Y_i^{0} in MgY2Cu2 (P4/mbm) (30-atom cell) was studied in PBEsol, where its density of electronic states g(E) within roughly 0.4 eV on either side of the Fermi level equals 0.742 states/eV per atom.